DFT results

formula  symmetry  theory  computed minimum direct energy gap [eV]  hole eff. mass (directional harmonic avg.) [m_e]
BeCdHgTe3  P3m1, no. 156  hybrid DFT (HSE06)  1.231  0.212